Within DFT (LDA), ScCu2O4 [I41/a] is found to have a N(E) within ~0.4 eV of EF of 0.482 states/eV per atom, a spin polarization around the Fermi energy of 7.59 % and a largest atomic spin magnetic moment of 0.097 μ_B.
In2GaSbP2 [C2/m] was studied in DFT (LDA), where its N(E) within ~0.4 eV of EF equals 0.442 states/eV per atom.
Within DFT (PBEsol), neutral Xe at an interstitial site (Xe_i) in Cu4 Ga1 Sn3 Sr2 [#115] (calculated in a cell of 30 atoms) is found to have a N(E) within ~0.4 eV of EF of 0.356 states/eV per atom.
Within DFT (PBEsol), a neutral Pt vacancy in Ba2PtPdGa6 [R-3m] (40-atom cell) is found to have a N(E) within ~0.4 eV of EF of 0.360 states/eV per atom.